Calculated properties

* Rh2As2SeS (P21): DFT-PBEsol formation energy from the elements -0.66 eV/atom
* RuPdZnGa (F-43m): hybrid DFT (HSE06) density of states N(E) averaged over approximately EF ± 0.2 eV 0.260 states/eV per atom, mean Fermi velocity ⟨vF⟩ 8.415 10⁵ m/s